{"formula": "La3Sc2S7", "sg": "C2/m", "xc": "r²SCAN", "ε1 at 633 nm": 5.9, "imaginary part of the dielectric function at 633 nm": 0.41}
{"formula": "Sr3Y3ScS8", "sg": "R-3m", "xc": "r²SCAN", "ε1 at 633 nm": 2.6, "imaginary part of the dielectric function at 633 nm": 0.61}
{"formula": "Cu5Au2Ge", "sg": "I4/mmm", "xc": "r²SCAN", "ε1 at 633 nm": -12, "imaginary part of the dielectric function at 633 nm": 12}
{"formula": "AuGaTe4", "sg": "C2/m", "xc": "r²SCAN+rVV10", "ε1 at 633 nm": -8.6, "imaginary part of the dielectric function at 633 nm": 26}